Calculated properties

With r2SCAN+rVV10, we obtain for the etch step HBr(g) → Br (on 1 Zr) + H (on 1 O) (HBr splitting its H-Br bond, starting over Zr and O) on hydroxylated monoclinic ZrO2(-111) with terminal OH at 2.3, bridging OH at 2.3 and H2O at 2.3 per nm² (1.33 nm² cell) (remark: charges from the smooth valence density) a total Bader charge of the atoms that came from the gas (at the transition state) of 0.03 e and a total Bader charge of the atoms that came from the gas (with the products adsorbed) of -0.05 e.

Calculations on the etch step (*N)2(*NH)ZrF + HCl(g) → (*N)2ZrClF···*NH2 (HCl adding across the Zr-N back bond (to *NH); Zr in place of the reacting Si atom; the site also has a dative bond to *NH) on β-Si3N4(0001) with 6.0 × 10¹⁴ NH2/cm² and 6.0 × 10¹⁴ NH/cm² (1.50 nm² cell) with r2SCAN+rVV10 (remark: charges from the smooth valence density) yield a total Bader charge of the atoms that came from the gas (after the step, with any gaseous product gone) of -0.25 e.

Calculations on the reaction NH2N(CH3)2(g) → NH2* + N(CH3)2* (dissociative adsorption; NH2 goes to the N atom and N(CH3)2 to the Al atom) at two top atoms that face each other across a trough (bare Al and bare N) on clean (10-10) AlN (1.23 nm² cell) with r2SCAN+rVV10 (remark: charges from the smooth valence density) yield a total Bader charge of the atoms that came from the gas (at the transition state) of -0.50 e and a total Bader charge of the atoms that came from the gas (with the products adsorbed) of -0.88 e.

With r2SCAN+rVV10, we obtain for the etch step *GaBr + HBr(g) → *GaBr-Br + H (on 1 As), where Br is shared with Ga (HBr splitting its H-Br bond; once the site has reacted with 1 HBr) on bare GaAs(110) (1.35 nm² cell) (remark: charges from the smooth valence density) a total Bader charge of the atoms that came from the gas (with the products adsorbed) of -0.74 e.

With r2SCAN+rVV10, we obtain for the reaction Bi(CH3)3(g) → Bi(CH3)2* + CH3* (dissociative adsorption; Bi(CH3)2 goes to the In atom and CH3 to the P atom) at the two atoms of one dimer (bare In and bare P) on clean InP(001)-2×4 with heterodimers (2.77 nm² cell) (remark: charges from the smooth valence density) a total Bader charge of the atoms that came from the gas (at the transition state) of -0.01 e and a total Bader charge of the atoms that came from the gas (with the products adsorbed) of -0.49 e.

With r2SCAN+rVV10, we obtain for the etch step PF3(g) → F (on 1 In) + PF2 (on 1 As) (PF3 breaking its P-F bond) on clean InAs(110) surface (1.57 nm² cell) (remark: the saddle may be that of another motion; charges from the smooth valence density) a total Bader charge of the atoms that came from the gas (at the transition state) of -0.63 e.